DFT (PBEsol) run on YIn2BiSeS3 (Pm) finished: bulk elastic modulus = 42 GPa